Calculated properties

- wurtzite CoO(0001) with 5.7 bridging OH per nm² (a model of cobalt's native oxide), (cyclopentadienyl)tris(dimethylamido)hafnium adsorbed, 1.40 nm² cell: transition-state theory on optB88-vdW//r2SCAN+rVV10 (remark: not checked against measurements; includes a rearrangement of the surface; this method nearly closes the oxide's gap) Arrhenius E_des for intact molecular desorption at 250 °C 1.52 eV, 150 °C rate constant for desorption as the intact molecule, as log10(k/s⁻¹) 5.3, 250 °C rate constant for desorption as the intact molecule, as log10(k/s⁻¹) 8.7, 350 °C rate constant for desorption as the intact molecule, as log10(k/s⁻¹) 11.1, 450 °C rate constant for desorption as the intact molecule, as log10(k/s⁻¹) 12.8
- clean W(110), tetraisopropoxohafnium adsorbed on a full inhibitor layer of aniline (bound by aniline → C6H6N* + ½ H2; 2.7 per nm²), less one molecule per cell,, lateral cell area 1.48 nm², under 10 Pa of gas: transition-state theory on r2SCAN+rVV10 (remark: not checked against measurements; with estimated vibrations) log₁₀ of the equilibrium fractional surface coverage of the undissociated molecule at 250 °C, reactions excluded -3.9
- TiN (100), bare, reaction [C4H10N]* + Mo(CO)6 → [C4H10N]Mo(CO)5* + CO at a full inhibitor layer of butylamine (bound by BuNH2 → C4H10N* + ½ H2; 5.6 per nm²), less one molecule per cell,, lateral cell area 1.78 nm², under 10 Pa of gas: transition-state theory on rev-vdW-DF2//r2SCAN+rVV10 (remark: not checked against measurements; from a constrained structure, not a true saddle; with estimated vibrations) Arrhenius activation energy referenced to the adsorbed state at 250 °C 1.77 eV, log10 of the rate constant from the adsorbed state in s⁻¹ at 250 °C -3.9, log10 of the back-reaction rate constant in s⁻¹ at 250 °C 3.5, log10 of the reaction probability at 250 °C -22.5
- a-Al2O3 with a surface OH coverage of 7.2 per nm², trimethylindium adsorbed on a full inhibitor layer of aniline (bound by aniline + OH* → C6H6N* + H2O; 4.5 per nm²), slab cell with a surface area of 1.11 nm²: ωB97M-V//r2SCAN+rVV10 (remark: not checked against measurements; one patch of a glass that a learned potential made; the slab has a lower form) E_ads of the molecule (negative = bound) -0.54 eV
- α-cristobalite SiO2(101) slab terminated with NH2 at 4.9 groups/nm², reaction Mo(CO)6 → Mo(CO)5* + CO, lateral cell area 1.63 nm², under 10 Pa of gas: transition-state theory on rev-vdW-DF2//r2SCAN+rVV10 (remark: this method missed its lab check on sticking probabilities; the slab has a lower form; the surface is metastable, as it has a lower form) Arrhenius activation energy referenced to the adsorbed state at 250 °C 1.07 eV, log10 of the rate constant from the adsorbed state in s⁻¹ at 250 °C 2.4, log10 of the back-reaction rate constant in s⁻¹ at 250 °C 6.5, log10 of the reaction probability at 250 °C -11.7
- a-MoO3 surface (4.1 OH nm⁻²) representing the native oxide of molybdenum, reaction [C2H3O2]* + MoCl5 → Cl* + [C2H3O2]MoCl4* at a full inhibitor layer of acetic acid (bound by AcOH + OH* → C2H3O2* + H2O; 4.1 per nm²), less one molecule per cell,, slab cell with a surface area of 1.46 nm²: optB88-vdW//r2SCAN+rVV10 (remark: not checked against measurements; a structure isn't fully relaxed; an unconfirmed saddle; one patch of a glass that a learned potential made; the reference layer relaxed to a lower form) ETS − E(separated reactants) 0.24 eV
- non-crystalline HfO2 with an areal fluorine density of 6.7 atoms nm⁻², reaction F* + Hf(NEtMe)4 → NEtMe* + HfF(NEtMe)3 (Hf(NEtMe)4 = tetrakis(ethylmethylamido)hafnium), lateral cell area 1.19 nm², under 10 Pa of gas: transition-state theory on r2SCAN+rVV10 (remark: this method missed its lab check on sticking probabilities; a higher saddle may lie on the way; crowded by its periodic images; one patch of a glass that a learned potential made; the product can fall back, so it assumes a further step that takes 1 s; the slab has a lower form) common logarithm of the net per-site reaction rate in s⁻¹ at 150 °C, competition from other reactions ignored -3.9, common logarithm of the net per-site reaction rate in s⁻¹ at 250 °C, competition from other reactions ignored -0.5, common logarithm of the net per-site reaction rate in s⁻¹ at 350 °C, competition from other reactions ignored 3.1, common logarithm of the net per-site reaction rate in s⁻¹ at 450 °C, competition from other reactions ignored 3.9
- clean Pt(111), reaction C2H3O2* → CH3* + CO2 at a full inhibitor layer of acetic acid (bound by AcOH → C2H3O2* + ½ H2; 7.2 per nm²), slab cell with a surface area of 1.67 nm²: RPBE//r2SCAN+rVV10 (remark: r2SCAN+rVV10 missed its lab check on layers' densities and losses; a higher saddle may lie on the way) activation energy 2.72 eV